Computed values

DFT-PBEsol run on single Sb atom adsorbed at the B step edge (triangular microfacet) of Hf(0001) finished: nearest-neighbour distance to Hf at the foot of the step = 2.96 Å, magnitude of the Hirshfeld spin moment at the step's foot = 0.00 Bohr magnetons